We ran RPBE ΔSCF on r2SCAN+rVV10 geometries on a surface W atom (bonded to 10 W, and to N of the adsorbate; 0.1 Å above the adsorbate-free surface's top heavy atom) beside intact adsorbed NEt3 on bare W(110) (coverage 0.88 per nm²) (remark: its lab check passed, but had no case like this) and found that its core-level W 4f7/2 binding energy (from the Fermi level, calibrated to one measured line) is 31.29 eV and its core-level W 4f7/2 binding-energy shift (relative to the substrate's own line) is -0.10 eV.